With PBEsol+SOC, we obtain for tetragonal NiGdSi in I41md an electronic DOS in a window of about ±0.2 eV centered on the Fermi energy of 0.736 states/eV per atom, a largest on-site spin moment of 6.777 Bohr magnetons and a maximum on-site orbital magnetic moment (absolute value) of 0.041 Bohr magnetons. With PET-MAD-S 1.6 (machine-learned potential), we obtain for Sc6Sb4SeS in C2 a G_Hill of 46.47 GPa, a Young's modulus E in the Hill approximation of 114.2 GPa, a Poisson's ratio from the Hill-averaged bulk and shear moduli of 0.228, a polycrystalline P-wave velocity of 5.067 km/s, a transverse wave speed c_T in a polycrystalline solid of 3.007 km/s and a Debye temperature Θ_D from the average sound velocity of 346.8 K. Calculations on triclinic Au3CuNi2Pt6Ir4 in P1 (cell parameters taken from Co4Pt6Ni2CuAu3) with hybrid DFT (HSE06) yield an electronic DOS in a window of about ±0.4 eV centered on the Fermi energy of 0.676 states/eV per atom. With hybrid DFT (HSE06), we obtain for monoclinic CuGeSiP3 in Cc a calculated band gap E_g of 0.92 eV. Calculations on PbGe2Br6 in C2/m with r2SCAN+rVV10 yield an E_onset (α = 10 μm⁻¹) of 3.423 eV, an optical reflectance for 589 nm light of 19.79 %, a refractive index n (λ = 589 nm) of 2.603, an extinction coefficient at 589 nm of 0.000, a refractive index n (λ = 193 nm) of 1.255 and an extinction coefficient at 193 nm of 2.346. With PBE0, we obtain for trigonal ZnBe2BaB2O6F2 in P-3 (under an applied pressure of 2 GPa) a calculated band gap E_g of 8.04 eV. Calculations on monoclinic Sn2WZrS8 in C2/m with DFT (r2SCAN) yield a density of 4.518 g/cm³, an average nearest-neighbour interatomic distance of 2.482 angstrom, a lattice parameter a of 12.68 angstrom, a length of lattice vector b of 7.438 angstrom, a length of lattice vector c of 7.156 angstrom and an interaxial angle β in the conventional cell of 123.1 °. Calculations on V6MnCo in Cmmm (-0.75% biaxial strain in the (010) plane) with DFT-PBEsol yield an electronic DOS in a window of about ±0.4 eV centered on the Fermi energy of 0.855 states/eV per atom, a total energy per atom referenced to zero strain of 1.930 meV/atom and an average in-plane stress (tensile positive) of -3.530 GPa.